When hydrogen-doped α-Ga2O3 (R-3c), 2.08% O-site substitution, 1.3×10²¹ cm⁻³ (periodic array of neutral dopants, at the undoped r2SCAN lattice, site symmetry 2) is calculated with r2SCAN (remark: not checked against measurements), the mean radius R1 of the first coordination shell of H is 2.127 angstrom, the minimum nearest-neighbour distance of H is 1.830 angstrom, the length of the longest bond between hydrogen and its nearest neighbours is 2.425 angstrom, the H displacement from the substitutional site is 0.29 angstrom and the average first-shell distance around the replaced atom in the undoped lattice is 1.999 angstrom.